When a neutral V(Se) center in a sheet of Hf₃SnSe₂S₆ (simulation box of 36 atoms) is calculated with RPBE, the calculated largest gap near E_F is 0.730 eV and the calculated E_gap (HOMO-LUMO) is 0.730 eV.
When the (100) surface of monoclinic InGaO3 in C2/m (19.1 Å film) is calculated with PBEsol, the EA is 5.0 eV.
We ran PBE on rhombohedral SnPt₂Se₆ in R-3, no. 148 and found that its calculated bandgap energy is 0.0 eV.
When a nanosheet of Al₆Te₃SeS₂ is calculated with WC, the heat of formation is -0.5 eV/atom.
We ran PBE on a (11-20) slab of trigonal Au₃AgIn in P3m1, no. 156 (9.2 Å slab) and found that its work function Φ is 4.6 eV.
We ran r2SCAN on a neutral Asᵢ center in monoclinic Ga₅AlP₃As₃ in Pm, no. 6 (relative to the pure elements, supercell of 24 atoms) and found that its E_form is 3.9 eV.
We ran PBEsol on a (100) slab of rutile titanium dioxide in P4₂/mnm, no. 136 (4.6 Å slab) and found that its ⟨d_NN⟩ is 1.818 Å, its geometric slab thickness excluding atomic radii is 4.093 Å and its closest atom–atom distance is 1.809 Å.
We ran PBEsol on a Cr(Mn) center (site 1 of 2) in triclinic MgMn₄O₆ in P-1, no. 2 (1 out of 12) and found that its substitution energy is -0.2 eV.
We ran HSE06@PBE on a nanosheet of monoclinic HfSSe in C2/m, no. 12 (2 layers thick) and found that its EA is 4.8 eV.
When Y2Sc2AlGaN6 in C2 is calculated with vdW-DF-C09, the hole effective mass (harmonic mean over directions) is 0.430 m0.
We ran HSE06 on a neutral V(As) center (site 2 of 5) in monoclinic Al₈P₃As₅ in Pm, no. 6 (simulation box of 32 atoms) and found that its calculated E_gap (HOMO-LUMO) is 0.000 eV.
We ran r2SCAN on a (001) film of Ti3O5 (about 10 Å thick, with Hf for the outermost Ti) and found that its work function Φ is 2.4 eV.